Simulation summary

Fm-3m K2Te(110) on Pnma LaScO3(001) | r2SCAN+rVV10 | interfacial work of separation: 0.683 J/m2 | shortest distance across the interface: 2.78 Å | interfacial dipole energy: -0.457 eV
cubic GaP(100) grown on monoclinic ZnAs2(100) | r2SCAN+rVV10 | interfacial work of separation: 1.25 J/m2 | shortest distance across the interface: 2.30 Å | interfacial dipole energy: 1.24 eV
cubic SrF2(110) grown on tetragonal Cu2CdSnS4(001), fit 2 | r2SCAN+rVV10 | interfacial work of separation: 0.447 J/m2 | shortest distance across the interface: 2.09 Å | interfacial dipole energy: -1.35 eV
antifluorite Na2O(111) grown on cubic CsBr(110) | r2SCAN+rVV10 | interfacial work of separation: 0.240 J/m2 | shortest distance across the interface: 2.95 Å | interfacial dipole energy: -0.374 eV
Fm-3m Al(100) on Pnma Ir2Si(100), fit 2 | r2SCAN+rVV10 | interfacial work of separation: 5.04 J/m2 | shortest distance across the interface: 2.39 Å | contact potential: -0.322 eV
cubic NaCl(110) grown on zircon-type HfSiO4(101) | r2SCAN+rVV10 | interfacial work of separation: 0.997 J/m2 | shortest distance across the interface: 2.16 Å | interfacial dipole energy: 0.469 eV
α-W(110) grown on cubic Ge(110) | r2SCAN+rVV10 (remark: this method failed a lab check: work of separation) | interfacial work of separation: 3.67 J/m2
body-centered cubic Nb(110) grown on orthorhombic GeS(100) | r2SCAN+rVV10 (remark: this method failed a lab check: work of separation) | interfacial work of separation: 3.15 J/m2